First-principles data

compound; space group; functional; result; observed
Co₇Se₈; P3̄m1, trigonal; r2SCAN meta-GGA; "density ρ 7.18 g cm⁻³; E_compound − E_competing phases 81 meV atom⁻¹; E_coh per atom 3.79 eV atom⁻¹; total DOS at the Fermi energy 0.43 per eV per atom"; -
pyrite-type Bi₂Pt; -; r2SCAN meta-GGA; calculated band gap 0.00 eV; band gap 0 eV (β, a metal, no gap)